Task: estimate the r2SCAN result for Mg2SeS (R-3m).
Answer: magnetic moment 0.00 μB/atom

Q: What does r2SCAN give for KTl2CrF6 (Fm-3m)?
A: The magnetic moment is 0.30 μB/atom.

Task: estimate the r2SCAN result for Ta2CCl2 (R-3m).
Answer: magnetic moment 0.00 μB/atom

Task: estimate the r2SCAN result for LiUTaO6 (P312).
Answer: magnetic moment 0.00 μB/atom